First-principles data

Compound, System, Method, Remark, Result
reaction AlH3(N(CH3)3)* → AlH3* + N(CH3)3* on Al-terminated RuAl(100) precovered with 22.3 Ru per nm², slab area 1.07 × 10⁻¹⁴ cm² per cell, harmonic transition-state theory on rev-vdW-DF2, "this method missed its lab check on clean surfaces' barriers; the layer has a lower arrangement that the search missed; the program warned about an electronic state; the layer is metastable; may be too fast, as any rise to the separated fragments isn't counted", log10 of the reaction probability per collision from the gas (300 °C) 0.0
surface reaction SiH₃N(CH₃)₂* → N(CH₃)₂* + SiH₃* over Si-terminated C54-phase TiSi₂(111) pre-covered by 8.8 adsorbed CH₃ per square nanometre, slab area 1.36 × 10⁻¹⁴ cm² per cell, harmonic transition-state theory on RPBE//rev-vdW-DF2, "the barrier may be far too high, as the path may not begin at the reactant's lowest pose; the surface itself rearranges; the layer rearranges into a higher form than its reference, and a lower one may exist; may include a further rebuilding of the surface; the barrier may be far too high, as the top wasn't joined to the reactant; no saddle, as the path falls straight to the products; may be too fast, as any rise to the separated fragments isn't counted", "log10 of the reaction probability per collision from the gas (300 °C, if the layer doesn't block it) -42.0"
reaction Ir(cod)(Cp)* → Ir(Cp)* + cod* on Ir(211) precovered with 7.7 NH per nm², "1.82 nm² cell, cod: 1,5-cyclooctadiene", harmonic transition-state theory on rev-vdW-DF2, "this method missed its lab check on clean surfaces' barriers; DFT didn't follow the whole path; may be too fast, as any rise to the separated fragments isn't counted", "log10 of the reaction probability per collision from the gas (300 °C, if the layer doesn't block it) -16.4"
the reaction Al(CH3)2Cl* → Al(CH3)Cl* + CH3* on Al-terminated γ-TiAl(110) precovered with 8.8 CH3 per nm², 1.37 nm² cell, harmonic transition-state theory on optB88-vdW//rev-vdW-DF2, "the same calculation in rev-vdW-DF2 missed its lab check on clean surfaces' barriers; the layer has a lower arrangement that the search missed; the barrier may be too high, as the path starts above the reactants' lowest state; the saddle has no imaginary mode on a rigid slab; the surface itself rearranges; counts from the reactant's rearranged layer; the top may be too high, as its layer is in a higher form than the reactant's; the search may have missed a lower arrangement of the layer; may include a further rebuilding of the surface; the layer is metastable; any barrier to entering the layer is left out; DFT didn't follow the whole path; may be too fast, as any rise to the separated fragments isn't counted", "log10 of the reaction probability per collision from the gas (300 °C, if the layer doesn't block it) -9.0"